DFT results

We ran PBE+U on Li2NiOF2 (P4/nmm) and found that its energy of formation is -2.51 eV per atom.
When TiWRh2 (P4/mmm) is calculated with MS2, the volume is 14.4 Å³ per atom.
We ran PET-MAD-S 1.6 (machine-learned potential) on CdHgSTe (P4/mmm) and found that its bulk modulus is 62 GPa.
When GeTiSe4 (Cmmm) is calculated with rSCAN (remark: doubtful: it includes the strain energy of another functional's geometry), the energy of formation is -0.54 eV per atom.
We ran DFT (r2SCAN) on ZrVC2 (R-3m) and found that its density of states within about 0.2 eV of the Fermi level is 0.437 states/eV per atom and its mean Fermi velocity is 4.145 10⁵ m/s.
When Zr2CoP2 (P6_3/mmc) is calculated with DFT-PBE, the lattice constant a is 3.806 Å and the lattice constant c is 12.83 Å.
We ran MACE-MPA-0 (machine-learned potential) on PdAuSn8 (C222) and found that its energy of formation is -0.16 eV per atom.
We ran DFT-PBEsol on wurtzite BAs and found that its energy of formation is -0.02 eV per atom.
We ran rSCAN on Si7C4Ge3 (R3m) (at 6 GPa) and found that its density of states within about 0.4 eV of the Fermi level is 0.224 states/eV per atom.
We ran DFT-PBEsol on HfSiO4 (I41/amd) and found that its energy of formation is -3.31 eV per atom. When it is measured, the formation enthalpy is -2050.6 kJ/mol, or -3.5422 eV/atom (hafnon (zircon structure), 298 K, drop solution calorimetry).
We ran hybrid DFT (HSE06) on cubic perovskite BaTiO3 and found that its computed smallest direct gap is 3.124 eV. In the lab, BaTiO3 (Pm-3m) shows a band gap of 3.41 eV (thermal gap from high-temperature equilibrium conductivity (above 600 C), conductivity minimum vs PO2).
We ran PBE+D3(BJ) on Al4P3As (R3m) (+3% shear strain between [0001] and [11-20]) and found that its computed smallest direct gap is 2.115 eV.